Calculated properties

We ran DFT-r2SCAN on the (11-20) face of Mg4SSe3 in P-6m2 (4.5 Å thick film) and found that its mean nearest-neighbor separation is 2.505 angstrom, its height difference between the highest and lowest nuclei in the film is 2.677 angstrom and its separation of the closest pair of atoms is 2.421 angstrom.
We ran DFT-PBE on a neutral O monovacancy (next to 3 Ga and 1 Zn) in Zn2InGa3O8 in R-3m (28-atom host supercell, chemical potentials taken from the elemental phases) and found that its formation enthalpy is 4.80 eV.
We ran DFT (LDA) on substitutional vanadium on the Mo site in WMoSTe3 in P3m1 (1-in-4 replacement) and found that its theoretical largest energy gap near the Fermi level is 0.209 eV and its theoretical energy of the lowest unoccupied state relative to the highest occupied state is 0.000 eV.
We ran DFT-HSE06 on the (001) face of anhydrite (anhydrous calcium sulfate) (3.5 Å thick film) and found that its theoretical smallest direct gap is 7.006 eV.
When In3GaS6 in R3 is calculated with DFT-PBE, the theoretical E_gap is 0.19 eV.
We ran PBE+D4 on a neutral In vacancy in RbAu4In2 in I4/mcm (28-atom cell, from the pure elements) (remark: doubtful: it includes the strain energy of another functional's geometry) and found that its formation enthalpy is 1.66 eV.
When a neutral Se-on-S antisite (next to 3 Sn) in SnGeSSe in Pm (32-atom cell) is calculated with rev-vdW-DF2, the avg. 1NN radial relaxation around the defect (+ outward, − inward) is 0.084 angstrom and the largest atomic shift in the host crystal is 0.090 angstrom.
When TiVO4 in Pnc2 is calculated with SCAN, the total magnetic moment per atom is 0.17 μ_B/atom.
When the (001) face of Ti2MoSi6 in C222 (13.0 Å thick film) is calculated with DFT-PBEsol, the E_vac − EF is 3.74 eV.
When a neutral I monovacancy in CdHgAsI in R3m (28-atom host supercell, chemical potentials taken from the elemental phases) is calculated with MACE-MPA-0 (machine-learned potential), the formation enthalpy is 1.83 eV.
We ran MACE-MPA-0 (machine-learned potential) on a neutral O vacancy (next to 1 Hf and 1 Zr) in Hf3ZrO8 in P-42m (48-atom cell, from the pure elements) and found that its formation enthalpy is 4.31 eV.
When the (110) surface of Ru2IrAg in Pmmm (6.7 Å film) is calculated with DFT-PBE, the DOS within ~0.2 eV of EF is 1.453 states/eV per atom.
When substitutional Co on the Si site in Ni2GeSi in Pmc21 (25% Co doping) is calculated with DFT-PBE, the DOS within ~0.4 eV of EF is 0.490 states/eV per atom, the spin polarization around the Fermi energy is -32.17 %, the net μ_spin per cell is 2.199 μB and the largest atomic spin magnetic moment is 1.777 μB.
When the (110) face of W2Mo in Cmme (6.4 Å thick film) is calculated with DFT-PBE, the DOS within ~0.2 eV of EF is 0.981 states/eV per atom.
When the (110) face of Li2LuIn in Fm-3m (4.8 Å thick film) is calculated with DFT-PBE, the theoretical E_gap is 0.00 eV.
We ran DFT-PBEsol on substitutional N on the O site in anatase-type tin(IV) oxide in I41/amd (1-in-20 replacement) and found that its net μ_spin per cell is 1 μB and its largest atomic spin magnetic moment is 0.682 μB.